Task: estimate the DFT (PBE) result for Ge₃Si₃N₈ [R3̄m] (+1.5% (0001) biaxial strain).
Answer: orientationally averaged effective hole mass (harmonic average) 0.661 mₑ and average in-plane normal stress (+ tensile, − compressive) 9.394 GPa